1. CrCo [P4/mmm], (110) slab, 3.5 Å slab: PBEsol (remark: doubtful) work function 4.67 eV
2. BaNi$_2$P$_2$ [I4/mmm], (101) slab, 11.3 Å slab: LDA work function 4.42 eV
3. TiSi [Cmmm], (100) slab, 7.3 Å slab: PBE work function 3.89 eV
4. CuSn$_4$ [Ccce], (110) slab, 11.1 Å slab: LDA work function 4.39 eV